Simulation summary

HSE run on baddeleyite (zirconium oxide), N atom occupying an O lattice site, charge +2, spin 1/2, on the O site with 3 Zr at a mean 2.09 Å, about C1 symmetry, nucleus: Zr with 7 O at 2.03 to 2.29 Å, 3.12 Å from the atom with the most spin (remark: the isotropic part is numerically unsure by about 3 MHz; the isotropic part lacks core polarization) finished: isotropic ⁹¹Zr hyperfine coupling a = -17.9 MHz